Simulation summary

According to r2SCAN, a (103)-oriented U$_2$O$_2$Te surface [No. 139] (top layer O, then U) has a magnetization integrated within the sphere around each topmost U atom of 2.21 μ_B. According to r2SCAN, a (110)-oriented Gd$_5$Ru$_2$ surface [No. 15] (top layer Gd, then Ru) has a magnetization integrated within the sphere around each topmost Gd atom of 7.13 μ_B and a magnetization integrated within the sphere around each topmost Ru atom of 0.41 μ_B. At the r2SCAN+U level, the (01-12) surface of Ba2La2CoTe2O12 [R-3] (ending in LaO over O) shows a magnetization integrated within the sphere around each topmost Co atom of 2.50 μ_B. At the r2SCAN+U level, a (011)-oriented MnNbF$_6$ surface [No. 2] (top layer a half-occupied layer of F, then 2 F and MnNb) shows a magnetization integrated within the sphere around each topmost Mn atom of 4.18 μ_B and a magnetization integrated within the sphere around each topmost Nb atom of 0.43 μ_B. At the r2SCAN level, a (0001)-oriented Ba$_3$FeIr$_2$O$_9$ surface [No. 194] (top layer a half-occupied layer of Fe, then 3 O) shows a magnetization integrated within the sphere around each topmost Fe atom of 3.26 μ_B and a magnetization integrated within the sphere around each topmost Ir atom of 0.69 μ_B. According to r2SCAN, a (010)-oriented GdGa surface [No. 63] (top layer Gd, then Ga) has a magnetization integrated within the sphere around each topmost Gd atom of 7.14 μ_B. At the r2SCAN level, a (01-11)-oriented TiCrAs$_2$ surface [No. 164] (top layer Cr, then 2 As) shows a magnetization integrated within the sphere around each topmost Cr atom of 3.46 μ_B. At the r2SCAN level, a (011)-oriented Fe$_5$Co$_6$Al surface [No. 71] (top layer a half-occupied layer of Al, then Co) shows a magnetization integrated within the sphere around each topmost Co atom of 1.99 μ_B and a magnetization integrated within the sphere around each topmost Fe atom of 3.16 μ_B.